Compound & System & Functional & S − ΣS(free reactants) at 298 K, 1 bar [J/(mol K)] & net Hirshfeld charge on the first reactant moiety [e] & net spin population (α − β) on the first reactant moiety \\
\hline
exit-channel complex of the gas-phase MoCl4 + SiCl3 → MoCl3 + SiCl4 abstraction & S = 3/2 & ωB97X-D3(BJ) & -144.7 & -0.15 & 2.98 \\